| formula | symmetry | method | result |
|---|---|---|---|
| TiRu3Ga2 | P4/mmm, #123 | r²SCAN | nearest neighbours (Ru–Ga) 2.61 Å; nearest neighbours (Ti–Ru) 2.63 Å |
| Na4MgGe2S6 | C2 | r²SCAN | distance to the next valence band 0.39 eV |
| TlInSnBr6 | P312, #149 | r²SCAN+rVV10 | field gradient Vzz (Sn) 1.60 ×10²¹ V/m²; field gradient's asymmetry (Sn) 0.00; field gradient Vzz (Br) -21.2 ×10²¹ V/m²; field gradient's asymmetry (Br) 0.98; quadrupole coupling size (Br) 158 MHz; highest NQR line (Br) 90.9 MHz |
| ClO2F | Cc | r²SCAN+rVV10 | energy above hull 6 meV/atom; cohesive energy 2.29 eV/atom; density 2.35 g/cm³ |
| U2VSe6 | C2/m | HSE | calculated gap of one spin 2.35 eV |
| LaAuZn2Ge | Imm2, #44 | r²SCAN | volume 19.9 Å³/atom |
| Ca5Ag2Au | I4/mcm, #140 | r²SCAN | shear modulus 13.0 GPa; Young's modulus 34.7 GPa; Poisson ratio 0.34; density 4.44 g/cm³; hydrostatic bulk modulus 35.4 GPa; universal anisotropy index 0.43 |
| YCu9Ga2 | I41/amd, #141 | r²SCAN | mean Bader charge (Y) 1.81 e; mean Bader charge (Cu) -0.22 e; mean Bader charge (Ga) 0.10 e |